First-principles data

Formula & Case & Theory & Remark & Result \\
\hline
amorphous SiO2 with 4.1 OH per nm² & Si atom (in a molecule with no bond to the surface; bonded to 2 N and 2 C) of intact adsorbed SiMe2(NMe2)2, coverage 0.69 per nm² & HSE06 ΔSCF on r2SCAN+rVV10 geometries & not checked against measurements; one small patch, and a learned potential made the glass; the surface is metastable, as it has a lower form & Si 2p3/2 core-level shift relative to Si bonded to 2 N and 2 C in gas-phase SiMe2(NMe2)2 0.94 eV \\
hydroxylated monoclinic HfO2(-111), with 2.3 terminal OH and 2.3 bridging OH per nm² & Si atom (in Cl3Si; bonded to 3 Cl, and to 2 O of the surface) of the adsorbed product of the step O-H* + SiCl4 → O-SiCl3* + HCl, coverage 0.76 per nm² & HSE06 ΔSCF on r2SCAN+rVV10 geometries & not checked against measurements; the product may have lower forms & Si 2p3/2 core-level shift with respect to Si bound to 4 Cl atoms in gaseous SiCl$_4$ -2.49 eV \\
H_fcc/Ru(0001) at θ_H = 1 & Si atom (in C6H19N2Si, which has no bond to the surface; bonded to 2 N and 2 C) of reacted SiMe2(NMe2)2 (turned into C6H19N2Si (with H from the slab, with no bond to the surface)), surface coverage 0.99 nm⁻² & r2SCAN ΔSCF on r2SCAN+rVV10 geometries & not checked against measurements; other products may be lower; the hole is probably overscreened in this small cell; a charge-transfer final state, so the main line may lie higher & core-level Si 2p3/2 binding-energy shift (relative to Si bonded to 2 N and 2 C in gaseous SiMe2(NMe2)2, after adding the adsorbate-free surface's work function) 2.12 eV; final-state (screening) part of the Si 2p3/2 shift (relative to Si bonded to 2 N and 2 C in gaseous SiMe2(NMe2)2, after adding the adsorbate-free surface's work function) -1.15 eV \\
bare alpha-Al$_2$O$_3$ (0001) & Si atom (bonded to 2 H and 2 I, and to O of the surface) of intact adsorbed SiH2I2, surface coverage 0.73 nm⁻² & PBEsol ΔSCF on r2SCAN+rVV10 geometries & not checked against measurements; at best metastable, as a reacted form is lower & Si 2p3/2 binding energy shift with respect to Si bound to 2 H and 2 I atoms in gaseous SiH$_2$I$_2$ -0.31 eV \\
bare (110) face of RuAl & Si atom (bonded to 2 H, and to 2 Ru of the surface) of intact adsorbed SiH2, surface coverage 1.00 nm⁻² & RPBE ΔSCF on r2SCAN+rVV10 geometries & not checked against measurements; at best metastable, as a reacted form is lower & ΔBE(Si 2p3/2) vs. Si bonded to 2 H in gas-phase SiH$_2$, after adding the work function Φ of the adsorbate-free surface -4.94 eV \\